Calculated properties

DFT (r2SCAN) run on (001)-oriented In3Se2S2 surface (C2/m), film thickness 6.6 Å finished: electronic DOS in a window of about ±0.2 eV centered on the Fermi energy = 0.256 states/eV per atom
DFT (r2SCAN) run on (110)-oriented Y3Cu surface (P4/mmm), film thickness 9.8 Å finished: electronic DOS in a window of about ±0.2 eV centered on the Fermi energy = 1.511 states/eV per atom